DFT results

non-crystalline InGaZnO4 formed by cooling at 3 kelvin per picosecond, O atom (bonded to 3 Ga; 2.55 Å from the defect) at interstitial H (charge -1; as H on metal; nearest metals In at 1.8 Å, Ga at 2.1 Å, Ga at 2.6 Å, Ga at 2.8 Å and Ga at 2.8 Å) | r2SCAN (remark: such values missed their lab check; a learned potential made the glass; usually not the lowest form at this charge; includes a lasting rearrangement of the glass) | C_Q (e²qQ/h) of ¹⁷O 5.54 MHz | quadrupolar asymmetry 0.44